| Formula | Case | Functional | Remark | Result |
|---|---|---|---|---|
| Ru(tmm)(CO)3 adsorbed on Ru(10-15) precovered with 8.9 NH per nm² | 1.69 nm² cell, tmm: trimethylenemethane | r²SCAN+rVV10//rev-vdW-DF2 | the same calculation in rev-vdW-DF2 missed its lab check on clean surfaces | Ead (negative = bound) -2.31 eV |
| (0001)-oriented β-Si₃N₄ with surface concentrations of 6.0 × 10¹⁴ OH/cm² and 6.0 × 10¹⁴ NH/cm² | Ta atom (in C10H31N5Ta, which has no bond to the surface; bonded to 5 N) of reacted Ta(NMe2)5 (turned into C10H31N5Ta (with H from the slab, with no bond to the surface)), surface coverage 0.67 nm⁻² | HSE06 ΔSCF on r²SCAN+rVV10 geometries | not checked against measurements; the surface is metastable, as it has a lower form; other products may be lower; less sure for a transition metal in a compound | core-level Ta 4f7/2 binding-energy shift relative to Ta bonded to 5 N in gaseous Ta(NMe2)5 1.61 eV |